When CdSbSe$_{2}$I (C2/m) is calculated with r2SCAN meta-GGA, the effective mass of electrons is 0.30 m_0.
We ran PBEsol+D3(BJ) on a Si$_{Ga}$ center in CaAg$_{3}$Ga$_{2}$ (P6/mmm) (1 in 12) and found that its DOS within ~0.4 eV of E$_{F}$ is 0.403 states/eV per atom.
We ran OFR2 on the (11-20) surface of Pt3Pd2Zn4 (P-3m1) (8.5 Å film) (remark: doubtful: it includes the strain energy of another functional's geometry) and found that its E$_{surf}$ is 1.5 J/m^2.
We ran r²SCAN+rVV10 on SrGaAlSe4(101) (P4/nbm) (slab thickness = 9.6 Å) and found that its calculated lowest direct bandgap is 2.422 eV.
We ran MS1 on MoCo$_{2}$Ni (I4/mmm) and found that its DOS within ~0.4 eV of E$_{F}$ is 1.002 states/eV per atom.
When RuCo$_{2}$GeSi$_{2}$ (P4mm) is calculated with PET-OMat-S (machine-learned potential) (remark: without LO-TO splitting), the highest phonon wavenumber at q = 0 (without LO–TO splitting) is 368 cm⁻¹.
When RbInSbH (R3m) is calculated with PET-OMat-S (machine-learned potential), the cell volume per atom is 32 Å3/atom.
When CsSrTeF (P4/nmm) is calculated with SevenNet-0 (machine-learned potential), the formation energy from the elements is -2.1 eV per atom.